| formula | symmetry | case | functional | remark | result |
|---|---|---|---|---|---|
| electron-attachment-induced fragmentation of vapor-phase GeH2Br2 into GeHBr2⁻ and neutral H | - | - | r2SCAN-D4//ωB97X-D3(BJ) | not checked against measurements | thermochemical threshold energy at 0 K 0.17 eV |
| Ni replacing Si at a (111) twin boundary in NiSi (MnP-type) | - | 0.88 solute atoms per nm² | r2SCAN | - | shortest Ni-Si distance 2.22 Å; shortest Ni-Ni distance 2.43 Å; expansion normal to the boundary, relative to the clean one -0.09 Å |
| gas-phase dissociative electron attachment e⁻ + Si(nBu)F2 → Si(nBu)F + F⁻ | - | - | CCSD(T)//ωB97X-D3(BJ) | not checked against measurements | thermochemical threshold energy at 0 K 1.84 eV |
| Hf2Si2O5N2 in non-crystalline form | - | reaction Hf-N + H2O → Hf-OH + H-N of one molecule with one Hf-N bond, at one 2.01 Å bond picked for a low transition state, with the attacked Hf bonded to 3 O and 2 N, and the leaving N to 4 Hf at angles of 96°, 103° and 151° to the bond | r2SCAN+rVV10 | not checked against measurements; a learned potential made the glass; other bonds change too; the search is unsure in glasses with a metal | energy of the molecule beside the bond before it reacts (relative to the free gas and the empty glass) -0.87 eV |
| an interstitial H2 molecule in amorphous InGaZnO4 of low density (4.75 g/cm³) | - | mean over sites beside voids | HISS + transition-state theory with r2SCAN prefactors | a learned potential made the glass; not checked against measurements | log10 of the lowest-barrier hop's rate per second (charge 0, from H2 to one H on metal and a hydroxyl, at 100 °C) 6.1; log10 of the lowest-barrier hop's rate per second (charge 0, from H2 to one H on metal and a hydroxyl, at 250 °C) 7.6; log10 of the lowest-barrier hop's rate per second (charge 0, from H2 to one H on metal and a hydroxyl, at 400 °C) 8.4 |
| reaction of adsorbed cyclo[CH(O)CHCHCHCHCH] with adsorbed O to adsorbed cyclo[CCH(O)CHCHCHCH] and OH on Ru(10-11) | - | - | optB88-vdW//rev-vdW-DF2 | the same calculation in rev-vdW-DF2 missed its lab check | activation barrier from the separately adsorbed reactants 1.64 eV |
| the reaction Ir(CH2CHCH2)(CO)3* → Ir(CH2CHCH)(CO)3* + H* on Al/Ir-terminated IrAl(110) | - | - | r2SCAN+rVV10//rev-vdW-DF2 | the same calculation in rev-vdW-DF2 missed its lab check | activation barrier from the adsorbed reactant 0.68 eV; energy of the transition state relative to the gas-phase reactant -3.38 eV |
| β-gallium(III) oxide | C2/m | defect pair of a tin substitutional on gallium and an oxygen interstitial (Sn_Ga–O_i), in its lowest form at each charge | r2SCAN | not checked against measurements | lowest principal value of the elastic dipole (positive if it expands the crystal) (charge -1, Fermi level at the valence band top) 4.1 eV; middle principal value of the elastic dipole (positive if it expands the crystal) (charge -1, Fermi level at the valence band top) 20.7 eV; highest principal value of the elastic dipole (positive if it expands the crystal) (charge -1, Fermi level at the valence band top) 23.5 eV |
| gas-phase reaction Rh(hfac)(CO)2 → Rh(CO)2 + hfac | - | hfac: hexafluoroacetylacetonato | ωB97M(2)//PBE0-D3(BJ) | not checked against measurements | bond dissociation enthalpy at 298 K 453.6 kJ/mol |
| gas-phase ion-pair formation e⁻ + GeH3Et → GeH2Et⁺ + H⁻ + e⁻ | - | - | ωB97M-V//ωB97X-D3(BJ) | not checked against measurements | thermochemical threshold energy at 0 K 9.92 eV |
| elementary step Ir(CO)* → Ir* + CO* on the Si termination of IrSi(011) (cell with b < a < c) | - | - | harmonic transition-state theory on rev-vdW-DF2 | this method missed its lab check on barriers | log10 of the forward rate constant in s⁻¹ (200 °C) -3.3; log10 of the forward rate constant in s⁻¹ (300 °C) -0.5; log10 of the forward rate constant in s⁻¹ (400 °C) 1.4; log10 of the backward rate constant in s⁻¹ (300 °C, per site at unit coverages) 8.6 |
| Al2O3 on InGaZnO4 (both amorphous) | - | Al atom (bonded to 3 O at 1.72 to 1.74 Å and 1 N at 2.00 Å; bonded to the added N; 3.8 Å into the amorphous Al2O3 from the interface) at an O vacancy with added N (charge +3; spin moment 2 μB; 2.2 Å into the amorphous Al2O3 from the interface) in a stack | HSE06 ΔSCF | atoms' shifts narrowly missed their lab check; one small model of the interface; the mean of any spin-split line; includes a wider rearrangement of the stack; atoms move off their sites; the frozen core made Al's shifts 12% off in test molecules | core-level Al 2p binding-energy shift (relative to the mean line inside the amorphous Al2O3 without the defect) 0.93 eV |